Calculated properties

Within B2GP-PLYP-D3(BJ)//ωB97X-D3(BJ), gaseous n-Si4H10 (name: tetrasilane) is found to have a first vertical ionization energy of 9.68 eV, a first adiabatic ionization energy of 8.71 eV and an EA (adiabatic) of 0.01 eV.
Within r2SCAN-D4//ωB97X-D3(BJ), gaseous CFBrI2 (name: bromofluorodiiodomethane) (remark: this method's mean absolute error is over its lab check's limit) is found to have a first vertical ionization energy of 9.04 eV.
gaseous SnS (name: tin monosulfide) was studied in PBE0-D3(BJ)//ωB97X-D3(BJ) (remark: not checked against measurements), where its first vertical ionization energy equals 9.41 eV, its first adiabatic ionization energy equals 9.09 eV, its vertical electron affinity (VEA) equals 0.87 eV, its EA (adiabatic) equals 1.01 eV and its anion VDE equals 1.05 eV.
Within r2SCAN-D4//ωB97X-D3(BJ), gaseous Ge(SH)4 (name: tetrakis(sulfanyl)germane) (remark: not checked against measurements) is found to have a first vertical ionization energy of 8.83 eV, a first adiabatic ionization energy of 8.76 eV, an EA (adiabatic) of 1.23 eV and an anion VDE of 2.50 eV.
gaseous Zr(OtBu)2 (name: bis(tert-butoxo)zirconium) was studied in B2GP-PLYP-D3(BJ)//ωB97X-D3(BJ) (remark: not checked against measurements), where its first vertical ionization energy equals 5.59 eV, its first adiabatic ionization energy equals 5.37 eV, its EA (adiabatic) equals 0.67 eV and its anion VDE equals 0.75 eV.
gaseous Sc(MeCp)3 (name: tris(methylcyclopentadienyl)scandium) was studied in PBE0-D3(BJ)//ωB97X-D3(BJ) (remark: not checked against measurements), where its first vertical ionization energy equals 6.45 eV, its first adiabatic ionization energy equals 6.32 eV, its vertical electron affinity (VEA) equals 0.24 eV, its EA (adiabatic) equals 0.50 eV and its anion VDE equals 0.53 eV.
gaseous iBu (name: isobutyl radical) was studied in ωB97M-V//ωB97X-D3(BJ) (remark: not checked against measurements), where its first vertical ionization energy equals 8.17 eV, its adiabatic ionization energy (AIE) including structural rearrangement of the cation equals 6.35 eV and its anion VDE equals 0.47 eV.
Within r2SCAN-D4//ωB97X-D3(BJ), gaseous TiCl2(NMe2) (name: dichloro(dimethylamido)titanium) (remark: not checked against measurements) is found to have a first vertical ionization energy of 7.46 eV, a first adiabatic ionization energy of 7.37 eV, a vertical electron affinity (VEA) of 0.64 eV, an EA (adiabatic) of 0.99 eV and an anion VDE of 1.34 eV.
Within PBE0-D3(BJ)//ωB97X-D3(BJ), gaseous Zn(SiCl3)Cl (name: chloro(trichlorosilyl)zinc) (remark: not checked against measurements) is found to have a first vertical ionization energy of 10.33 eV, a first adiabatic ionization energy of 9.76 eV, a vertical electron affinity (VEA) of 0.28 eV, an EA (adiabatic) of 1.35 eV and an anion VDE of 2.47 eV.
gaseous Co(CO)2(NO)(NCMe) (name: (acetonitrile)dicarbonyl(nitrosyl)cobalt) was studied in ωB97M-V//ωB97X-D3(BJ) (remark: not checked against measurements; spin-contaminated), where its first vertical ionization energy equals 7.36 eV and its first adiabatic ionization energy equals 6.40 eV.
gaseous GaEtCl2 (name: dichloro(ethyl)gallium) was studied in ωB97M-V//ωB97X-D3(BJ), where its first vertical ionization energy equals 10.61 eV.
gaseous AsMe2(SMe) (name: (methanethiolato)dimethylarsine) was studied in r2SCAN-D4//ωB97X-D3(BJ) (remark: not checked against measurements), where its first vertical ionization energy equals 8.19 eV and its first adiabatic ionization energy equals 7.73 eV.
gaseous GeF2I2 (name: difluorodiiodogermane) was studied in CCSD(T)//ωB97X-D3(BJ), where its first vertical ionization energy equals 10.22 eV.
Within ωB97M-V//ωB97X-D3(BJ), gaseous SnH2(AsH3) (name: (arsine)dihydridotin) (remark: not checked against measurements) is found to have a first vertical ionization energy of 8.04 eV, a first adiabatic ionization energy of 7.50 eV, an EA (adiabatic) of 0.79 eV and an anion VDE of 1.15 eV.
Within CCSD(T)//ωB97X-D3(BJ), gaseous SiF2BrI (name: bromodifluoroiodosilane) is found to have a first vertical ionization energy of 10.44 eV and a first adiabatic ionization energy of 10.20 eV.
gaseous OsBr4 (name: osmium tetrabromide) was studied in CCSD(T)//ωB97X-D3(BJ) (remark: not checked against measurements; a ground state's spin is unsure), where its first vertical ionization energy equals 8.69 eV, its first adiabatic ionization energy equals 8.72 eV, its vertical electron affinity (VEA) equals 2.53 eV and its EA (adiabatic) equals 3.69 eV.
Within ωB97M-V//ωB97X-D3(BJ), gaseous GeH2F (name: fluorogermyl radical) (remark: not checked against measurements) is found to have a first vertical ionization energy of 9.26 eV, a first adiabatic ionization energy of 8.21 eV, a vertical electron affinity (VEA) of 1.35 eV, an EA (adiabatic) of 2.05 eV and an anion VDE of 2.56 eV.
Within CCSD(T)//ωB97X-D3(BJ), gaseous SiFBr2I (name: dibromofluoroiodosilane) is found to have a first vertical ionization energy of 10.18 eV and a first adiabatic ionization energy of 9.94 eV.
Within PBE0-D3(BJ)//ωB97X-D3(BJ), gaseous Co(SiH3) (name: (silyl)cobalt) (remark: not checked against measurements) is found to have a first vertical ionization energy of 7.75 eV and a first adiabatic ionization energy of 7.56 eV.
Within ωB97M-V//ωB97X-D3(BJ), gaseous MnI(CO)3 (name: tricarbonyliodomanganese) (remark: not checked against measurements; the double hybrid and the other functionals disagree; a ground state's spin is unsure) is found to have a first vertical ionization energy of 8.96 eV.
Within B2GP-PLYP-D3(BJ)//ωB97X-D3(BJ), gaseous W(CO)2(PH3) (name: dicarbonyl(phosphine)tungsten) (remark: not checked against measurements) is found to have a first vertical ionization energy of 7.43 eV, a vertical electron affinity (VEA) of 1.39 eV, an EA (adiabatic) of 1.49 eV and an anion VDE of 1.51 eV.
gaseous InMe2(dmae) (name: (2-dimethylaminoethoxo)dimethylindium) was studied in r2SCAN-D4//ωB97X-D3(BJ) (remark: not checked against measurements), where its first vertical ionization energy equals 7.67 eV and its first adiabatic ionization energy equals 7.57 eV.
Within PBE0-D3(BJ)//ωB97X-D3(BJ), gaseous Mo(PF3)2 (name: bis(trifluorophosphine)molybdenum) (remark: not checked against measurements; a ground state's spin is unsure) is found to have a first vertical ionization energy of 7.62 eV, a first adiabatic ionization energy of 6.74 eV, a vertical electron affinity (VEA) of 1.34 eV and an EA (adiabatic) of 1.78 eV.
Within B2GP-PLYP-D3(BJ)//ωB97X-D3(BJ), gaseous ReBr3 (name: rhenium tribromide) (remark: not checked against measurements) is found to have a first vertical ionization energy of 8.31 eV, a first adiabatic ionization energy of 7.81 eV, a vertical electron affinity (VEA) of 2.54 eV, an EA (adiabatic) of 2.48 eV and an anion VDE of 2.95 eV.
Within B2GP-PLYP-D3(BJ)//ωB97X-D3(BJ), gaseous SbEt (name: ethylantimony) (remark: not checked against measurements) is found to have a first vertical ionization energy of 7.85 eV, a first adiabatic ionization energy of 7.78 eV, a vertical electron affinity (VEA) of 0.92 eV, an EA (adiabatic) of 0.98 eV and an anion VDE of 0.96 eV.
Within B2GP-PLYP-D3(BJ)//ωB97X-D3(BJ), gaseous InMe2(iPr) (name: isopropyldimethylindium) (remark: not checked against measurements) is found to have a first vertical ionization energy of 8.20 eV, a first adiabatic ionization energy of 7.19 eV, an EA (adiabatic) of 0.30 eV and an anion VDE of 0.99 eV.
gaseous VS (name: vanadium monosulfide) was studied in B2GP-PLYP-D3(BJ)//ωB97X-D3(BJ) (remark: not checked against measurements), where its first vertical ionization energy equals 7.65 eV, its first adiabatic ionization energy equals 7.56 eV and its vertical electron affinity (VEA) equals 1.15 eV.
Within CCSD(T)//ωB97X-D3(BJ), gaseous PdMe2 (name: dimethylpalladium) (remark: not checked against measurements) is found to have a first vertical ionization energy of 8.39 eV, a first adiabatic ionization energy of 8.29 eV, an EA (adiabatic) of 0.68 eV and an anion VDE of 2.64 eV.
gaseous SeHBr (name: bromohydridoselenium) was studied in ωB97M-V//ωB97X-D3(BJ) (remark: not checked against measurements), where its first vertical ionization energy equals 9.32 eV, its first adiabatic ionization energy equals 9.25 eV, its vertical electron affinity (VEA) equals 0.58 eV, its EA (adiabatic) equals 1.83 eV and its anion VDE equals 3.06 eV.
gaseous CFBr2 (name: dibromofluoromethyl radical) was studied in CCSD(T)//ωB97X-D3(BJ) (remark: not checked against measurements), where its first vertical ionization energy equals 8.79 eV, its vertical electron affinity (VEA) equals 0.93 eV, its EA (adiabatic) equals 2.38 eV and its anion VDE equals 3.48 eV.
Within PBE0-D3(BJ)//ωB97X-D3(BJ), gaseous NbCl5 (name: niobium pentachloride) (remark: not checked against measurements) is found to have a first vertical ionization energy of 10.88 eV, a first adiabatic ionization energy of 10.04 eV, a vertical electron affinity (VEA) of 2.85 eV, an EA (adiabatic) of 3.15 eV and an anion VDE of 3.36 eV.
Within PBE0-D3(BJ)//ωB97X-D3(BJ), gaseous AsH2(OH) (name: hydroxyarsine) (remark: not checked against measurements) is found to have a first vertical ionization energy of 10.40 eV and a first adiabatic ionization energy of 9.36 eV.